Simulation summary

We ran PBEsol on Pd substituting for Ni in Pt3NiCuAl3 in R3 (1 in 4) and found that its electronic DOS in a window of about ±0.4 eV centered on the Fermi energy is 0.413 states/eV per atom.

When a neutral silver-on-nickel antisite defect in Ni3AgIn2 in P-6m2 (cell size N_atoms = 36) is calculated with OFR2, the electronic DOS in a window of about ±0.4 eV centered on the Fermi energy is 0.679 states/eV per atom.

We ran r2SCAN on Nb10Si6C in P-31m and found that its electronic DOS in a window of about ±0.4 eV centered on the Fermi energy is 0.448 states/eV per atom.

When Pd substituting for Ag (site 3 of 3) in Ag3Cu3Al in R3m (1 in 12) is calculated with HSEsol, the electronic DOS in a window of about ±0.4 eV centered on the Fermi energy is 0.226 states/eV per atom.

We ran r²SCAN+SOC on SrCu2Al3 in Cmcm and found that its electronic DOS in a window of about ±0.4 eV centered on the Fermi energy is 0.216 states/eV per atom.

When Rh5PtAl6 in C2/m is calculated with r2SCAN, the electronic DOS in a window of about ±0.4 eV centered on the Fermi energy is 0.314 states/eV per atom.

When Se substituting for C (next to 3 Hf and 3 W) in Hf2WTiC4 in R3m (1 in 16) is calculated with r2SCAN, the electronic DOS in a window of about ±0.4 eV centered on the Fermi energy is 0.213 states/eV per atom.

When a neutral tin vacancy defect in SnGe5 in Pmm2 (cell size N_atoms = 24) is calculated with HSE06, the electronic DOS in a window of about ±0.4 eV centered on the Fermi energy is 0.174 states/eV per atom.